r²SCAN on HSE06 geometries predicts that an interstitial hydrogen atom in hexagonal BN (at the measured lattice, charge 0, spin 1/2, about C3v symmetry, nucleus: B with 3 N at 1.44 to 1.45 Å, 2.94 Å from the atom with the most spin, mean of 6 alike) (remark: this charge is never the stable one; in a test radical the isotropic part was over 25% off the all-electron value) has a ¹¹B isotropic HFCC of -4.59 MHz and a ¹¹B anisotropic hyperfine constant b (A∥ = a + 2b) of 0.64 MHz.